Computed values

trigonal ordered Cd0.5Zn0.5O in P3m1, (11-20)-oriented surface, film thickness 10.1 Å by DFT-PBEsol -> surface energy 0.7 J m⁻²
rhombohedral Li2Ag in R3m, (11-20)-oriented surface, film thickness 5.9 Å by MACE-MPA-0 (machine-learned potential) -> surface energy 0.6 J m⁻²
FeB-type TiSi, (001)-oriented surface, film thickness 10.0 Å by MACE-MPA-0 (machine-learned potential) -> surface energy 2.4 J m⁻²
tetragonal Li4NH in I4_1/a, (001)-oriented surface, film thickness 12.3 Å by DFT-r2SCAN -> surface energy 0.9 J m⁻²